Computed values

HSE06 ΔSCF on r2SCAN+rVV10 geometries gives a Hf atom (bonded to 4 N, and to O of the surface) of intact adsorbed Hf(NEtMe)4 on (-111)-oriented monoclinic HfO₂ with a hydroxylated surface holding 2.3 terminal OH, 2.3 bridged OH and 2.3 H₂O per square nanometre (surface concentration Γ = 0.76 nm⁻²) (remark: its lab check passed, but had no case like this; at best metastable, as a reacted form is lower; a bond of the surface opens; less sure for a transition metal in a compound) a Hf 4f7/2 BE shift from the substrate signal of -0.63 eV.